According to transition-state theory on optB88-vdW//r2SCAN+rVV10 (no better than guessing on published processes), the initial uptake of MoCl5 after the inhibitor (dimethylamino)trimethylsilane (100 Pa; a full layer wherever it stays) on bare TiN(100) versus amorphous SiO2 with 4.1 OH per nm² (precursor at 10 Pa) (remark: r2SCAN+rVV10 missed its lab check on sticking probabilities; first steps on ideal surfaces, not a film's selectivity; one patch of a glass that a learned potential made; the slab has a lower form; this approach missed its lab check on selectivity) has a log₁₀ of the uptake selectivity ratio, TiN(100) over SiO2, at 250 °C of 13.7.
According to HSE06 ΔSCF on r2SCAN+rVV10 geometries, a C atom (in C3H5O2; bonded to 2 H and 2 C) of reacted EtCOOH (split into C3H5O2 (on Hf) and H (on O)) on hydroxylated monoclinic HfO2(-111), with 2.3 terminal OH and 2.3 bridging OH per nm² (coverage 0.76 per nm²) (remark: not checked against measurements; other products may be lower) has a core-level C 1s binding-energy shift (relative to C bonded to 2 H and 2 C in gaseous EtCOOH) of -0.82 eV.
According to LAK on r2SCAN geometries, an O atom (bonded to 1 In, 1 Ga and 1 Zn; 2.55 Å from the defect) at interstitial H (charge -1; as H on metal; nearest metals Ga at 1.5 Å, Zn at 2.3 Å, Ga at 2.5 Å, Ga at 2.9 Å and Zn at 3.0 Å) in amorphous InGaZnO4 (remark: such values missed their lab check; a learned potential made the glass; the structure isn't a minimum in HSE06; usually not the lowest form at this charge) has a ¹⁷O NMR quadrupolar coupling parameter C_Q of 4.70 MHz.
At the transition-state theory on ωB97M-V//r2SCAN+rVV10 level, the reaction O-H* + SiMe3(NMe2) → O-SiMe2(NMe2)* + CH4 (first ligand exchange) on α-cristobalite SiO2(101) surface with a single-silanol density of 4.9 nm⁻² (1.63 nm² cell) (remark: r2SCAN+rVV10 missed its lab check on barriers; a higher saddle may lie on the way) shows a base-10 logarithm of the rate constant (s⁻¹) at 100 °C, with the adsorbed state as the initial state of -15.3, a base-10 logarithm of the rate constant (s⁻¹) at 200 °C, with the adsorbed state as the initial state of -9.5, a base-10 logarithm of the rate constant (s⁻¹) at 300 °C, with the adsorbed state as the initial state of -5.6 and a base-10 logarithm of the rate constant (s⁻¹) at 400 °C, with the adsorbed state as the initial state of -2.9.